First-principles data

Q: What does r2SCAN give for Mg3HgB6O13 in Cmc21, #36?
A: The bulk modulus is 175 GPa.